Simulation summary

compound; system; theory; remark; nearest-neighbour Ni–Al spacing (minimum) [angstrom]; nearest-neighbour Ni–Ru spacing (minimum) [angstrom]; minimum Ni-Ni distance [angstrom]; expansion normal to the boundary relative to the clean boundary [angstrom]
Σ5 (210)[001] symmetric tilt GB in CsCl-type RuAl with Ni on Ru sites; boundary loaded with 2.51 solute atoms per nm²; r²SCAN; the solute's site lies off the boundary plane; 2.39; 2.79; 2.98; -0.04